Computed values

1. O vacancy with added F near the amorphous Al₂O₃/amorphous InGaZnO₄ interface, a-InGaZnO₄ side of interface 2, d = 1.6 Å: HSE06 hybrid DFT (remark: one site in one model; includes a wider rearrangement of the stack; a lower structure may be missing; not checked against measurements) dissociation energy for release of a free F atom, EF = E_VBM of a-InGaZnO₄ 2.27 eV, fluorine binding energy (positive when bound, relative to the free atom) for a midgap Fermi level in amorphous InGaZnO₄ 3.58 eV, binding energy Eb referenced to an isolated F atom, positive for a bound state, for the Fermi level at the conduction band minimum of amorphous InGaZnO₄ 4.89 eV